At the r2SCAN meta-GGA level, Ba5Ga5Sn (P-6m2) (r2SCAN structure) shows a ballistic conductance per unit area across the (0001) plane of 0.156 ×10¹⁵ S/m², a ballistic conductance per unit area across the (101̄0) plane of 0.189 ×10¹⁵ S/m², a ballistic conductance per unit area across the (112̄0) plane of 0.201 ×10¹⁵ S/m² and a ballistic conductance per unit area across the (101̄1) plane of 0.198 ×10¹⁵ S/m².
At the ωB97X-D3(BJ) level, gaseous GeMe3(OH) (name: hydroxytrimethylgermane) shows a q_Hirshfeld(Ge) of 0.46 e, a least positive q_Hirshfeld on one Me ligand of -0.09 e, a Hirshfeld charge per methyl ligand (most positive value) of -0.07 e and an OH group charge (Hirshfeld) of -0.21 e.
At the rev-vdW-DF2 level, the AlH(CH₃)₂F + TiF₃ → Ti(CH₃)F₃ + AlH(CH₃)F reaction with all species adsorbed on Al-terminated Al₃Ti(110) shows an Al-C bond length in the transition state (breaking bond) of 2.12 Å, a C-Ti bond length in the transition state (forming bond) of 2.98 Å, an absolute value of the transition-state imaginary frequency, frozen slab of 56 cm⁻¹, a net Bader charge on the adsorbate in the activated complex of -2.68 e and a zero-point energy contribution to the forward activation barrier of -0.05 eV.
According to harmonic transition-state theory on optB88-vdW//rev-vdW-DF2, the reaction SiHF3* → SiF3* + H* on Si-terminated IrSi(011) (axes b < a < c) (remark: the same calculation in rev-vdW-DF2 missed its lab check on barriers) has a log10 of the rate constant of the forward reaction in s⁻¹ at 200 °C of 10.5, a log10 of the rate constant of the forward reaction in s⁻¹ at 300 °C of 10.7, a log10 of the rate constant of the forward reaction in s⁻¹ at 400 °C of 10.8, a log10 kb (s⁻¹ per site, unit coverages) at 300 °C of 1.6 and a log10 of the reactive sticking coefficient at 300 °C of -2.0.
At the HISS level, substitutional N on the O site in wurtzite zinc oxide (P6₃mc, no. 186) (spin magnetic moments of 2 and 1 μB in charge states +1 and 0, respectively) (remark: one charge is never the lowest (negative U); from an extrapolated curve; such barriers missed their lab check, and real ones can be far lower) shows a classical electron-capture energy barrier from the crossing of the configuration-coordinate curves, initial charge +1 of 0.31 eV.
According to DD-PBE0, interstitial H in amorphous Ga-Zn oxide (Ga:Zn = 1:5) (Fermi level at the conduction band minimum, against ½H2) (remark: a learned potential made the glass; the activation energy is too high, to judge by measurements) has a standard deviation across samples of the minimum formation energy plus long-range diffusion barrier, charge +1 of 0.10 eV.
At the r2SCAN+rVV10 level, polar Pca2₁ Hf₀.₅Zr₀.₅O₂ containing Ba on 3.12% of cation sites together with compensating O-site vacancies on 1.56% of O sites ((001) film, -2% biaxial strain, Zr₁₆Hf₁₅BaO₆₃ SQS cell, single domain, axis 1 = long axis, axis 3 ∥ P (fluorite reference)) (remark: not checked against measurements) shows a stiffness coefficient C44 of 94 GPa, a stiffness coefficient C55 of 98 GPa and a stiffness coefficient C66 of 137 GPa.
At the optB88-vdW//r2SCAN+rVV10 level, the reaction [C2H3O2]* + Ru(dmbd)(CO)3 → [C2H3O2]Ru(dmbd)(CO)2* + CO (Ru(dmbd)(CO)3 = tricarbonyl(2,3-dimethylbutadiene)ruthenium) at a full inhibitor layer of acetic acid (bound by AcOH + OH* → C2H3O2* + H2O; 3.4 per nm²), less one molecule per cell, on amorphous SiO₂ surface with an OH density of 4.1 nm⁻² (cell footprint 1.45 nm²) (remark: not checked against measurements; an unconfirmed saddle; one patch of a glass that a learned potential made; the slab has a lower form) shows a ΔE‡ relative to the separated reactants of 0.79 eV and a reaction barrier from the adsorbed state of 1.76 eV.